RhRuCaSi2 [I-4m2, No. 119] | DFT-r2SCAN | mean Bader basin volume (Ca): 12.8 Å³ | mean Bader basin volume (Ru): 20.4 Å³ | mean Bader basin volume (Rh): 20.3 Å³ | mean Bader basin volume (Si): 15.1 Å³
Nb3Sc2Ge4 [P2_1/c, No. 14] | DFT-r2SCAN | electrons per atom (filled shells, Ge 4p): 3.0 | band centre from the Fermi level (filled shells, Ge 4p): -3.17 eV
SnMoP2O8 [C2/m, No. 12] | r2SCAN+U | electrons per atom (filled shells, Sn 5s): 1.9 | band centre from the valence band top (filled shells, Sn 5s): -3.73 eV | electrons per atom (filled shells, Sn 5p): 0.8 | band centre from the valence band top (filled shells, Sn 5p): -4.55 eV | electrons per atom (filled shells, Mo 4d): 3.7 | band centre from the valence band top (filled shells, Mo 4d): -3.97 eV
Pd4MgSr2Ge3 [P-4m2, No. 115] | DFT-r2SCAN | interband ε2 (0.5 eV): 76 | interband ε2 (0.75 eV): 46 | interband ε2 (1 eV): 28 | interband ε2 (1.25 eV): 19 | interband ε2 (1.5 eV): 17 | interband ε2 (2 eV): 9.8
Na2In2Te3S [C2] | r2SCAN+SOC | valence spin splitting: 10 meV | valence spin splitting coefficient α: 0.27 eV Å | conduction spin splitting: 7 meV | conduction spin splitting coefficient α: 0.30 eV Å
Na8Ga2O7 [P21/c] | DFT-HSE06 | computed least direct gap: 3.98 eV | computed band gap with spin-orbit coupling: 3.98 eV
Pt9CuIn2 [P4/mmm] | DFT-r2SCAN | interband ε2 (0.5 eV): 78 | interband ε2 (0.75 eV): 46 | interband ε2 (1 eV): 39 | interband ε2 (1.25 eV): 31 | interband ε2 (1.5 eV): 29 | interband ε2 (2 eV): 28
Y5Cu4Zn [P4/mmm] | DFT-r2SCAN | states at the Fermi level: 0.56 per eV per atom
Ta2MnCaN4 [Cmcm, No. 63] | DFT-r2SCAN | nearest neighbours (Mn–N): 1.91 Å | nearest neighbours (Ta–N): 2.01 Å | nearest neighbours (Ca–N): 2.35 Å
Mn2HfSi2 [I4/mmm, No. 139] | DFT-r2SCAN | states at the Fermi level per eV per atom of its element (Hf 5d): 0.42 | states at the Fermi level per eV per atom of its element (Mn 3d): 0.57 | states at the Fermi level per eV per atom of its element (Si 3p): 0.094
Sc5HfAl6 [Immm] | DFT-r2SCAN | unscreened plasma energy of free electrons: 3.08 eV | least unscreened plasma energy over polarisations: 2.87 eV | lowest plasmon: 14.97 eV | plasmonic quality −ε1/ε2 at 633 nm: 0.01 | sunlight absorbed by an opaque piece: 43 % | daylight through a 10 nm film: 17 %
Nd2Cu2O2SeS [P4mm] | r2SCAN shifted to the HSE06 gap | refractive index at long wavelengths: 2.54 | electronic permittivity: 6.43 | refractive index at 589 nm: 2.69 | birefringence at long wavelengths: 0.115 | birefringence at 589 nm: 0.160 | onset of direct absorption at 1 per μm: 2.73 eV